{"compound": "bare wurtzite ZnO(10-10)", "system": "ligand transfer O* + TaF5 → O-TaF4* + F*, which hands F to a top Zn atom (originally bonded to 3 O), 1.34 nm² cell", "method": "r2SCAN+rVV10", "remark": "the saddle may be that of another motion", "q_Bader(Zn, reacting atom) at the TS [e]": 1.33, "q_Bader(O, reacting atom) at the TS [e]": -1.31, "q_Bader(Ta, reacting atom) at the TS [e]": 3.19, "q_Bader(F, reacting atom) at the TS [e]": -0.76}